| formula | symmetry | case | functional | theoretical direct gap Eg,dir [eV] |
|---|---|---|---|---|
| GeSiCSn | I212121, #24 | uniaxial [010] strain of +1% | GW (G0W0@r2SCAN) | 1.286 |